Computed values

We ran r2SCAN meta-GGA on tetragonal Sr2YPt4Sn3 [P-4m2] and found that its ε2^inter(3 eV) is 8.9 and its ε2^inter(5 eV) is 5.7.